* Ruddlesden-Popper Ba3Zr2O7, (001) film at -2% biaxial strain, space group Ccce: r2SCAN+rVV10 (remark: not checked against measurements) mean bond length of Ba 2.868 Å, shortest bond of Ba 2.666 Å, effective coordination number of Ba 9.5, largest displacement of Ba from its ideal site 0.08 Å, mean bond length of Zr 2.081 Å, shortest bond of Zr 2.062 Å